Q: What does DFT-PBEsol give for Al1 Ga3 P4 in Pmm2 (applied [100]–[010] shear of +1.12%)?
A: The calculated smallest valence-to-conduction band gap at the same k-point is 1.461 eV.

Q: What does DFT (r2SCAN) give for Hf1 N2 Zr1 in P4/mmm?
A: The minimum optical phonon frequency ω_min at the Γ point (imaginary modes negative) is 175.2 1/cm.

Task: estimate the PET-OMAD-S (machine-learned potential) result for Cd2InVAs4 in I-4.
Answer: c44 14.99 GPa

Task: estimate the r2SCAN+D3(BJ) result for HfPtS4 in P2/m (+0.75% biaxial strain in the (100) plane).
Answer: cell length a 5.740 angstrom, unit-cell edge length b 3.616 angstrom, c 5.972 angstrom, density 6.725 g cm⁻³, avg. NN distance r_NN 2.441 angstrom and minimum first-shell coordination distance d_min of Hf 2.533 angstrom

Task: estimate the DFT (r2SCAN) result for GaAlP2 in Cm (Cm order with 50% unlike pairs).
Answer: heat of formation -0.62 eV/atom

Q: What does DFT (LDA) give for Al1 Ge1 N1 Zr1 in P-6m2 (at 1.5 GPa)?
A: The atomic volume is 17.1 Å³/atom.

Q: What does DFT-PBE give for Ga1 In1 O6 Sc2 in P-3m1 (ε_[11-20] = +1.5%, uniaxial)?
A: The average strain perpendicular to the loading direction is -0.645 %.

Q: What does DFT (LDA) give for As1 Sb6 Si1 Zr10 in P-31m (ε = +2% along [0001], all other strain components zero)?
A: The avg. NN distance r_NN is 2.813 angstrom, the minimum first-shell coordination distance d_min of Zr is 2.662 angstrom and the longest Zr–X distance (X = first-shell neighbor) is 3.173 angstrom.

Q: What does DFT (LDA) give for Mo3 Te8 W1 in Imm2 (ε_[001] = -0.75%, uniaxial)?
A: The hole effective mass (harmonic mean over directions) is 1.380 m_0.

Q: What does optB88-vdW give for an isolated sheet of Hf1 S2 Se2 Zr1 (biaxially strained in plane by +2%) (remark: doubtful)?
A: The ionization potential (IP) is 6.28 eV.

Q: What does DFT (LDA) give for Ge1 N4 Si2 in P21/m (ε = +2% along [100], all other strain components zero)?
A: The avg. NN distance r_NN is 1.750 angstrom, the minimum first-shell coordination distance d_min of Ge is 1.812 angstrom and the longest Ge–X distance (X = first-shell neighbor) is 1.857 angstrom.

Task: estimate the DFT (r2SCAN) result for ZrTaWN3 in P3m1 (at 10 GPa).
Answer: D(E) averaged from about 0.2 eV below to about 0.2 eV above E_F 0.412 states/eV per atom

Q: What does MACE-MPA-0 (machine-learned potential) give for Hf5CrN6 in P4/mmm (remark: without LO-TO splitting)?
A: The highest phonon wavenumber at q = 0 (without LO–TO splitting) is 582 1/cm.

Q: What does vdW-DF2 give for Mn2 S3 Zn1 in C2/c (remark: not the ground state; doubtful: it includes the strain energy of another functional's geometry)?
A: The total-energy difference E − E(ordered Immm) is -12.70 meV/atom.

Q: What does DFT-PBEsol give for Cs2 Mn1 Se2 in Ibam (in the unit cell of Cs2MnTe2)?
A: The largest local magnetic moment (spin contribution) is 4.225 μ_B.

Q: What does optB88-vdW give for half-Heusler TiCoSb (ε_[110] = -2.4%, uniaxial)?
A: The calculated band gap E_g is 0.92 eV.